Task: estimate the PBEsol on HSE06 geometries result for substitutional Rh in diamond cubic elemental silicon (space group Fd-3m, #227) (charge 0, spin 1/2, about C3v symmetry, nucleus: Si with 4 Si at 2.34 to 2.35 Å, 2.34 Å from the atom with the most spin, mean of 3 alike) (remark: sensitive to the k-mesh).
Answer: spin-up minus spin-down electron count in the atom's Voronoi cell 0.016 electrons